DFT results

rev-vdW-DF2 run on adsorbed HCOO on the (111) surface of molybdenum, slab cell with a surface area of 1.2 nm² (remark: lies above a mixture of thinner and denser layers in rev-vdW-DF2) finished: Φ at 10.0 adsorbates per nm² = 5.44 eV, mean Bader charge per adsorbate at 10.0 per nm² = -0.77 e
rev-vdW-DF2//r²SCAN+rVV10 run on OH-terminated amorphous SiO₂ (4.1 OH nm⁻²), etch step (*O)3SiF + PF5(g) → (*O)2SiF2 + *OPF4 (PF5 breaking the Si-O back bond), Si site, starting coordination 1 F (1.56 Å) + 3 O (1.61, 1.62, 1.63 Å), rupture of the 1.61 Å bond, lateral cell area 1.45 nm² (remark: not checked against measurements; one patch of a glass that a learned potential made; one site of one small amorphous model; the surface is metastable, as it has a lower form) finished: binding energy of the reactant to the surface (negative if bound) = -0.61 eV, E(product) − E(separated reactants) = -0.08 eV, ΔE_rxn (separated reactants → product, best site found) = -1.67 eV
optB88-vdW//rev-vdW-DF2 run on I abstraction from SiIOC(CH₃)(CHC(CH₃)(O))* by the Ru/Si-terminated CsCl-type RuSi(110) surface to give SiOC(CH₃)(CHC(CH₃)(O))* and I* (remark: the same calculation in rev-vdW-DF2 missed its lab check) finished: activation barrier relative to the adsorbed reactant = 0.22 eV
optB88-vdW//rev-vdW-DF2 run on Ir(111) surface with adsorbed Ir(CF₃C(O)CC(CF₃)O) (remark: the same calculation in rev-vdW-DF2 missed its lab check) finished: E_form (ref. Ir(s), H₂O(g), CH₄(g), HF(g), H₂(g)) = 10.10 eV
r2SCAN meta-GGA run on interstitial H at the metastable form of the coincidence interface of Al-terminated θ-CuAl2(001) with Ta-terminated WC-type TaN(0001), lowest-energy site, one solute atom per 1.08 nm², 3:15 surface unit cell match, twist angle 15°, TaN strain 0.1% and -3.7% (remark: an idealized interface, with no sites tried inside the TaN; the clean interface may be only metastable) finished: d_min(H-Ta) at the H solute = 1.93 Å, d_min(H-Al) at the H solute = 2.16 Å, d_min(H-Cu) at the H solute = 2.41 Å, Voronoi volume of the H solute = 9.1 Å³
transition-state theory on ωB97M-V//r²SCAN+rVV10 run on a-Si₃N₄ with 4.3 NH₂/nm² and 4.3 NH/nm², reaction [C6H5S]* + Mo(CO)6 → [C6H5S]Mo(CO)5* + CO at a full inhibitor layer of benzenethiol (bound by PhSH + NH2* → C6H5S* + NH3; 3.4 per nm²), 1.16 nm² periodic slab, gas held at 10 Pa (remark: not checked against measurements; an unconfirmed saddle; its edge-sharing tetrahedra may be unusually reactive; one patch of a glass that a learned potential made; the separated products may be too high; the slab has a lower form; with estimated vibrations) finished: log10 of the net rate per site in s⁻¹ at 150 °C, for this reaction in the absence of competing ones = -27.5, log10 of the net rate per site in s⁻¹ at 250 °C, for this reaction in the absence of competing ones = -22.3, log10 of the net rate per site in s⁻¹ at 350 °C, for this reaction in the absence of competing ones = -18.7
TASK run on a Si dangling bond (backed by two N and one O) with Sb in place of the Si near the interface of SiO2 on Si3N4, 0.7 Å into the amorphous Si3N4 from interface 2 (remark: one site in one model; shallow levels aren't counted) finished: energetically favored charge state with the Fermi level at the top of the valence band of amorphous Si₃N₄ = 0.00 e, equilibrium defect charge in the n-type limit, EF = EC of amorphous Si₃N₄ = -2 e
r²SCAN + SOC + Boltzmann transport with a constant mean free path run on LuNiPb [P6̄2m], structure optimized with r2SCAN (remark: the same calculation in r2SCAN missed its lab check; so anisotropic that a polycrystal's value can lie far from the mean) finished: weak-field ordinary Hall coefficient at 295 K with the magnetic field along the a axis = 0.676 ×10⁻¹⁰ m³/C, ordinary weak-field Hall coefficient at 295 K with the field along the c axis (negative for electron-like carriers) = 30.1 ×10⁻¹⁰ m³/C, ordinary RH at 295 K (low-field limit, directional average, negative if electron-like) = 10.5 ×10⁻¹⁰ m³/C
PBEsol at r²SCAN's lattice run on 4H-SiC [P6₃mc], nitrogen–chlorine defect pair (N(C)–Cl(C)), 4H polytype, charge 0, C1 symmetry, atom: the defect's N, with 3 Si as neighbours (remark: the structure may be metastable in r2SCAN) finished: highest single-atom vibrational wavenumber with all other atoms frozen = 780 cm⁻¹
B2GP-PLYP-D3(BJ)//ωB97X-D3(BJ) run on SiF₃ + GeH₃ dissociation channel of the isolated Si(GeH₃)F₃ molecule (remark: not checked against measurements) finished: BDE at 0 K = 3.40 eV
LDA on r²SCAN+rVV10 geometries run on slab model of the monoclinic ZrO₂ (011) surface (P21/c, free-standing, 8 cation layers), 3 O removed per 38 Å² of each surface, with 2 F added in place of each (remark: not checked against measurements) finished: surface energy γ (mean of both faces, relative to the crystal and free HF and H2O at 0 K) = -0.87 J/m^2, ΔE vs. bulk m-phase (P21/c) and free HF and H₂O at 0 K = -257.5 meV per cation, E_sub per substitution of 2 F for one O on the pristine slab, using HF and producing H₂O (negative when energetically favoured) = -2.020 eV, magnitude of the vacuum-level offset between the two faces = 0.00 eV
r²SCAN + Boltzmann transport run on θ-TaN (remark: this method missed its lab check) finished: phonon-limited electrical resistivity along a at 295 K = 27.4 uOhm cm, phonon-limited electrical resistivity along c at 295 K = 44.6 uOhm cm, orientationally averaged phonon-limited resistivity at 295 K = 31.5 uOhm cm